{"compound": "monoclinic Li4O6SbV", "space_group": "No. 5", "method": "MACE-MPA-0 (machine-learned potential)", "bulk modulus [GPa]": 92}
{"compound": "LaBiS3", "space_group": "P3m1", "method": "PET-OMat-S (machine-learned potential)", "bulk modulus [GPa]": 51}